isolated Ni_ad on Cu(100) (biaxial tension, ε = 1.5%)
functional: transition-state theory on r2SCAN+rVV10
remark: not checked against measurements
hopping rate per path in the easiest direction at 25 °C: 2.9 s⁻¹
hopping rate per path in the easiest direction at 100 °C: 770 s⁻¹
hopping rate per path in the easiest direction at 250 °C: 450000 s⁻¹
hopping rate per path in the easiest direction at 400 °C: 1.6e+07 s⁻¹